Calculated properties

With TPSS, we obtain for MgSr4Te5 (space group I4/mmm, No. 139) (remark: doubtful: it includes the strain energy of another functional's geometry) a heat of formation of -1.61 eV atom⁻¹.
With DFT-PBEsol, we obtain for AlInS3 (space group P63/mmc, No. 194) (-2% biaxial strain in the (10-10) plane) (remark: doubtful) a low-frequency dielectric constant of 24.3.